r²SCAN+U predicts that Rb7Fe2F11 (space group C2/m) has a magnetic moment of 0.00 μ_B/atom.
r2SCAN predicts that VFeB (space group Cmcm) has a ΔEf of -0.56 eV/atom.